DFT results

Calculations on monoclinic PuCdSr$_2$O$_6$ in P2$_1$/c, no. 14 with hybrid DFT (HSE06) yield a calculated band gap of 2.7 eV.
With r2SCAN+rVV10, we obtain for monoclinic Cs$_2$Si$_2$S$_5$ in C2/c, no. 15 a mean Bader charge (Cs) of 0.84 e, a mean Bader charge (Si) of 2.69 e and a mean Bader charge (S) of -1.41 e.
With r2SCAN+rVV10 shifted to the HSE06 gap, we obtain for RbLa2CuSe4 in Cmcm a refractive index at long wavelengths of 2.46, an electronic permittivity of 6.06, a refractive index at 589 nm of 2.67, a birefringence at long wavelengths of 0.126, a birefringence at 589 nm of 0.194 and an onset of direct absorption at 1 per μm of 2.85 eV.
Calculations on Ag2VCl5 in Imm2 with r2SCAN+U+rVV10 yield an energy above hull of 98 meV/atom and a density of 3.88 g/cm³.
With r2SCAN+rVV10, we obtain for trigonal SnBiRbBr$_6$ in P312, no. 149 an electron effective mass of 0.72 m_e.
Calculations on trigonal SnHoRbBr$_6$ in P312, no. 149 with r2SCAN+rVV10 (remark: 4f levels left out) yield an energy above hull of 33 meV/atom, a density of 4.13 g/cm³ and a formation energy with spin-orbit coupling of -1.655 eV/atom.
Calculations on monoclinic ZrRhCa$_2$O$_6$ in P2$_1$/c, no. 14 with DFT (r2SCAN) yield an energy above hull of 34 meV/atom, a cohesive energy of 5.96 eV/atom and a density of 5.09 g/cm³.
With DFT (r2SCAN), we obtain for monoclinic NbON (niobium oxynitride) in C2/m, no. 12 a bulk over shear modulus of 3.05, a longitudinal sound speed of 7.69 km/s, a transverse sound speed of 3.68 km/s, a mean sound speed of 4.13 km/s, a Debye temperature of 517 K and a minimum lattice thermal conductivity of 1.5 W/(m K).
Calculations on monoclinic C$_7$H$_3$NO$_4$Pb in P2$_1$/c, no. 14 with r2SCAN+rVV10 yield an electrons per atom (filled shells, O 2p) of 4.7, a band centre from the valence band top (filled shells, O 2p) of -3.16 eV, an electrons per atom (filled shells, N 2p) of 3.6, a band centre from the valence band top (filled shells, N 2p) of -4.28 eV, an electrons per atom (filled shells, H 1s) of 0.7 and a band centre from the valence band top (filled shells, H 1s) of -6.05 eV.
Calculations on monoclinic YBa$_5$O$_6$ in C2/m, no. 12 with DFT (r2SCAN) yield an elastic constant (C46) of 0.6 GPa.
With DFT (r2SCAN), we obtain for rhombohedral Rb$_2$SnI$_6$O$_{18}$ in R$\bar{3}$, no. 148 a field gradient Vzz (I) of -57.1 ×10²¹ V/m², a field gradient's asymmetry (I) of 0.39, a quadrupole coupling size (I) of 951 MHz and a highest NQR line (I) of 277 MHz.
Calculations on tetragonal NiSrGe$_3$ in I4mm, no. 107 with DFT (r2SCAN) yield a resistivity times mean free path along worst axis of 19.9 ×10⁻¹⁶ Ω m².
Calculations on orthorhombic Au$_2$Ag$_2$Mg$_7$ in Imm2, no. 44 with DFT (r2SCAN) yield a colour CIELAB (L*) of 87, a colour CIELAB (a*) of -2, a colour CIELAB (b*) of 0.00 and a colour CIELAB (C*) of 2.
With DFT (r2SCAN), we obtain for cubic ZnRbCs$_2$F$_6$ in Fm$\bar{3}$m, no. 225 an interband ε2 (3 eV) of 0.31 and an interband ε2 (5 eV) of 0.00.
Calculations on monoclinic V$_2$AgO$_6$ in C2/c, no. 15 with DFT (r2SCAN) yield an electrons per atom (filled shells, Ag 4d) of 9.3, a band centre from the valence band top (filled shells, Ag 4d) of -2.79 eV, an electrons per atom (filled shells, V 3d) of 2.9, a band centre from the valence band top (filled shells, V 3d) of -3.75 eV, an electrons per atom (filled shells, O 2p) of 4.8 and a band centre from the valence band top (filled shells, O 2p) of -2.88 eV.
With r2SCAN+rVV10, we obtain for monoclinic C$_6$H$_6$S$_5$ in P2$_1$/c, no. 14 a distance to the next valence band of 0.00 eV.
Calculations on YIrIn5 in P4/mmm with DFT (r2SCAN) yield an interband ε2 (3 eV) of 14 and an interband ε2 (5 eV) of 6.5.
With DFT (r2SCAN), we obtain for monoclinic ZnMgGe$_2$O$_6$ in C2/c, no. 15 a bulk over shear modulus of 1.83, a longitudinal sound speed of 6.15 km/s, a transverse sound speed of 3.45 km/s, a mean sound speed of 3.84 km/s, a Debye temperature of 514 K and a minimum lattice thermal conductivity of 1.5 W/(m K).
With DFT (r2SCAN), we obtain for monoclinic GaAu$_3$Ba$_3$ in C2/m, no. 12 a states at the Fermi level of 0.62 per eV per atom.
Calculations on orthorhombic Ga$_2$InCl$_7$ in Pna2$_1$, no. 33 with r2SCAN+rVV10 yield a gap slope with pressure of -221 meV/GPa, a calculated gap slope with log volume of 3.04 eV, a calculated least direct gap slope with log volume of 3.12 eV and a hydrostatic bulk modulus of 13.7 GPa.
With r2SCAN+rVV10, we obtain for orthorhombic Cs$_2$CuCl$_4$ (cesium tetrachlorocuprate) in Pnma, no. 62 an elastic constant (C44) of 2.8 GPa, an elastic constant (C55) of 7.3 GPa and an elastic constant (C66) of 4.8 GPa.
Calculations on trigonal GaZn$_7$Ag$_3$ in P3m1, no. 156 with DFT (r2SCAN) yield a mean Bader basin volume (Ag) of 18.8 Å³, a mean Bader basin volume (Zn) of 15.0 Å³ and a mean Bader basin volume (Ga) of 15.9 Å³.
With r2SCAN+U, we obtain for orthorhombic MnGdGe$_2$O$_7$ in Cmme, no. 67 a bulk over shear modulus of 2.09, a longitudinal sound speed of 6.32 km/s, a transverse sound speed of 3.42 km/s, a mean sound speed of 3.81 km/s, a Debye temperature of 503 K and a minimum lattice thermal conductivity of 1.4 W/(m K).
With DFT (r2SCAN), we obtain for monoclinic Ti$_5$N$_2$ in C2/c, no. 15 a resistivity times mean free path along worst axis of 30.5 ×10⁻¹⁶ Ω m².